DFT results

With the Bethe-Salpeter equation for an X-ray absorption spectrum (on r2SCAN's bands), we obtain for monoclinic silicon(IV) sulfide (P2_1/c, No. 14) (remark: at one of S's 2 sites) a cross-section at the first peak of the S K edge by the Bethe-Salpeter equation of 0.29 Mb.
Calculations on orthorhombic strontium vanadium oxide Sr4V4O11 (Cmmm, No. 65) with r²SCAN yield a computed band gap of 0.00 eV.
With Slack's formula on r2SCAN's elastic constants, we obtain for tetragonal magnesium mercury cadmium sulfide MgHg2CdS4 (I-42m, No. 121) a lattice thermal conductivity at 300 K by Slack's formula of 0.8 W/(m K).
With r²SCAN, we obtain for tetragonal intermetallic Hf2Pd (I4/mmm, No. 139) an energy of formation of -0.51 eV/atom.
Calculations on tetragonal lead zirconium oxide PbZrO4 (P-42_1m, No. 113) with r2SCAN+rVV10 yield a density of 8.17 g/cm³ and a cohesive energy of 5.77 eV/atom.
Calculations on trigonal SrScIO6 (P312, No. 149) with r²SCAN yield an energy of formation of -2.09 eV/atom.
With r2SCAN+U, we obtain for tetragonal magnesium vanadium oxide Mg4VO5 (I4/m, No. 87) a free path beyond which half of the heat is carried at 300 K by the Boltzmann equation in r2SCAN+U of 71.2 nm, a share of the heat-carrying phonons' scattering that is by four-phonon collisions at 300 K by the Boltzmann equation in r2SCAN+U of 6.2 % and a share of the lattice thermal conductivity in r2SCAN+U at 300 K that is left in grains of 50 nm of 43.9 %.
With r2SCAN+rVV10, we obtain for a (111) slab of monoclinic elemental bismuth (C2/m, No. 12) a surface energy of 0.43 J/m2. Experiment gives Bi (phase not stated) a mean surface energy of 0.501 J/m² (509 to 518 K).
With HSE06, we obtain for BaCdSbP (I4/mmm) a computed band gap of 0.00 eV.
With rev-vdW-DF2, we obtain for Pb2Bi2Se5 (P-3m1) a net moment of 0.00 μB/atom.
With r2SCAN, without spin-orbit coupling, over all directions, we obtain for ilmenite CdSnO3 (R-3) a mean electron mass of 0.21 m_e.
Calculations on orthorhombic bismuth nickel telluride BiNiTe (Pmn2_1, No. 31) with PBEsol yield a net moment of 0.00 μB/atom.